Simulation summary

crystal	space group	case	functional	remark	result
Cr4Ga	I4/m	(110) surface, 9.0 Å film	DFT (r2SCAN)	-	⟨d$_{NN}$⟩ 2.320 Å; z$_{max}$ − z$_{min}$ of the slab's atomic positions 8.020 Å; min. internuclear distance 2.116 Å
Zr3TiNb3N8	R-3m	neutral Zr vacancy, 30-atom cell, from the pure elements	r2SCAN+SOC	doubtful: it includes the strain energy of another functional's geometry	ΔE$_{f}$ 3.49 eV